crystal, space group, case, method, remark, Q at fixed vacancy concentration [eV]
Ru1 Ti1, Pm-3m, "vacancy-mediated migration of Sc, starting from Sc_Ru + V_Ru, lowest-energy pair with Sc moved to the Ti site", RPBE on r²SCAN geometries, the same calculation in r2SCAN missed its lab check; a structure wasn't relaxed in its final electronic state; may not be converged with the cell's size; an upper bound, 3.57
ruthenium monosilicide, Pm-3m, "vacancy-mediated migration of Pd, on the Ru sublattice, in a pair with one Ru vacancy", r2SCAN, this method missed its lab check; may not be converged with the cell's size; an upper bound, 3.54
Al3 Ru2, I4/mmm, "vacancy-mediated migration of Si, starting from Si_Ru + V_Ru, lowest-energy pair with Si moved to the Al site", RPBE on r²SCAN geometries, the same calculation in r2SCAN missed its lab check; may not be converged with the cell's size; an upper bound, 1.86
TiAl3, I4/mmm, "Os migration by the vacancy mechanism, starting from Os on Al's site and a vacancy of Al, whose lowest pair has Os moved to Ti's site", r2SCAN, this method missed its lab check, 1.07
rhodium aluminide, Pm-3m, "vacancy-mediated migration of Na, on the Al sublattice, in a pair with one Al vacancy", RPBE on r²SCAN geometries, the same calculation in r2SCAN missed its lab check; an upper bound, 2.05
ScAl, Pm-3m, "La migration by the vacancy mechanism, on Sc's site, paired with a vacancy of Sc", PBEsol on r²SCAN geometries, "the same calculation in r2SCAN missed its lab check; the whole cell distorts, so it may depend on the cell's size; may not be converged with the cell's size; an upper bound", 1.63
ruthenium aluminide, Pm-3m, "vacancy-mediated migration of Ir, on the Al sublattice, in a pair with one Al vacancy", r2SCAN, this method missed its lab check; an upper bound; the vacancy wasn't relaxed in its final electronic state, 3.21
tantalum diboride, P6/mmm, "vacancy-mediated migration of Be, on the Ta sublattice, in a pair with one Ta vacancy", RPBE on r²SCAN geometries, the same calculation in r2SCAN missed its lab check, 4.59
Al1 Os1, Pm-3m, "vacancy-mediated migration of K, on the Os sublattice, in a pair with one Os vacancy", RPBE on r²SCAN geometries, the same calculation in r2SCAN missed its lab check; an upper bound, 2.27
tungsten carbide, P-6m2, "vacancy-mediated migration of Ga, on the C sublattice, in a pair with one C vacancy", RPBE on r²SCAN geometries, the same calculation in r2SCAN missed its lab check, 2.76
HfC, Fm-3m, "Pt migration by the vacancy mechanism, on Hf's site, paired with a vacancy of Hf", PBEsol on r²SCAN geometries, the same calculation in r2SCAN missed its lab check; an upper bound, 3.51
titanium disilicide, Cmcm, "vacancy-mediated migration of Ir, on the Ti site, paired with a V_Ti, axes a < c < b", RPBE on r²SCAN geometries, the same calculation in r2SCAN missed its lab check, 3.61
tantalum nitride, P-62m, "vacancy-mediated migration of Mo, on the Ta sublattice, in a pair with one Ta vacancy", optB86b-vdW on r²SCAN geometries, the same calculation in r2SCAN missed its lab check; may not be converged with the cell's size, 3.92
zirconium nitride, Fm-3m, "vacancy-mediated migration of Hf, on the Zr sublattice, in a pair with one Zr vacancy", r2SCAN, this method missed its lab check, 4.47
Al1 Ir1, Pm-3m, "vacancy-mediated migration of Sc, on the Ir sublattice, in a pair with one Ir vacancy", PBEsol on r²SCAN geometries, the same calculation in r2SCAN missed its lab check; may not be converged with the cell's size; an upper bound, 4.57
niobium nitride, P-6m2, "vacancy-mediated migration of Be, on the Nb sublattice, in a pair with one Nb vacancy", r2SCAN, this method missed its lab check, 1.38
titanium nitride, Fm-3m, "vacancy-mediated migration of In, on the N sublattice, in a pair with one N vacancy", RPBE on r²SCAN geometries, the same calculation in r2SCAN missed its lab check; an upper bound, 2.64
iridium monosilicide, Pnma, "vacancy-mediated migration of Cu, substitutional on the Ir site, paired with an Ir vacancy, b < a < c setting", optB86b-vdW on r²SCAN geometries, the same calculation in r2SCAN missed its lab check; an upper bound, 2.82
iridium oxide, P4₂/mnm, "vacancy-mediated migration of Os, on the Ir sublattice, in a pair with one Ir vacancy", optB86b-vdW on r²SCAN geometries, the same calculation in r2SCAN missed its lab check, 4.51
dititanium nitride, P4₂/mnm, "vacancy-mediated migration of Zr, on the Ti sublattice, in a pair with one Ti vacancy", r2SCAN, this method missed its lab check, 2.25
vanadium nitride, P-6m2, "vacancy-mediated migration of Li, on the V sublattice, in a pair with one V vacancy", r2SCAN, this method missed its lab check; a structure wasn't relaxed in its final electronic state, 1.67
trinickel silicide, Pm-3m, "vacancy-mediated migration of Pt, on the Ni sublattice, in a pair with one Ni vacancy", optB86b-vdW on r²SCAN geometries, the same calculation in r2SCAN missed its lab check; an upper bound, 0.95
tantalum hemicarbide, P-3m1, "vacancy-mediated migration of Fe, on the Ta sublattice, in a pair with one Ta vacancy", RPBE on r²SCAN geometries, the same calculation in r2SCAN missed its lab check, 2.32
MoN, Pnma, "Pt migration by the vacancy mechanism, on Mo's site, paired with a vacancy of Mo, axes b < c < a", RPBE on r²SCAN geometries, "the same calculation in r2SCAN missed its lab check; the perfect host can distort, which makes this less sure; a structure wasn't relaxed in its final electronic state", 2.02
C1 N1 Ti2, I4₁/amd, "vacancy-mediated migration of Ga, atomically ordered alloy, impurity substituting for titanium and paired with a vacant titanium site", r2SCAN, this method missed its lab check, 4.02
Al1 N1 Ti2, P6₃/mmc, "vacancy-mediated migration of Pd, on the Al sublattice, in a pair with one Al vacancy", optB86b-vdW on r²SCAN geometries, the same calculation in r2SCAN missed its lab check, 0.82
NiSi2, Fm-3m, "Cu migration by the vacancy mechanism, on Si's site, paired with a vacancy of Si", RPBE on r²SCAN geometries, the same calculation in r2SCAN missed its lab check, 1.51
Al1 Mo3, Pm-3n, "vacancy-mediated migration of Pt, on the Mo sublattice, in a pair with one Mo vacancy", RPBE on r²SCAN geometries, the same calculation in r2SCAN missed its lab check; an upper bound, 2.27
RhSi, Pnma, "Zr migration by the vacancy mechanism, on Rh's site, paired with a vacancy of Rh, axes b < a < c", RPBE on r²SCAN geometries, the same calculation in r2SCAN missed its lab check; may not be converged with the cell's size; an upper bound, 2.08
niobium carbide, Fm-3m, "vacancy-mediated migration of Hf, on the Nb sublattice, in a pair with one Nb vacancy", RPBE on r²SCAN geometries, the same calculation in r2SCAN missed its lab check; the ideal crystal is unstable in this method, 5.04
Al3 Ni2, P-3m1, "vacancy-mediated migration of Sc, starting from Sc_Ni + V_Ni, lowest-energy pair with Sc moved to the Al site", PBEsol on r²SCAN geometries, the same calculation in r2SCAN missed its lab check; may not be converged with the cell's size; an upper bound, 0.87
titanium monosilicide, Pnma, "vacancy-mediated migration of Y, on the Ti site, paired with a V_Ti, axes b < c < a", RPBE on r²SCAN geometries, the same calculation in r2SCAN missed its lab check, 3.03